Computed values

Compound; Symmetry; System; Theory; Result
CdCrO3(SO4); P-1; -; r2SCAN meta-GGA; volume per atom 18 Å3/atom
Bi2OCl2F2; P-1, No. 2; (101)-oriented surface; r2SCAN+rVV10; surface energy 0.2 J/m²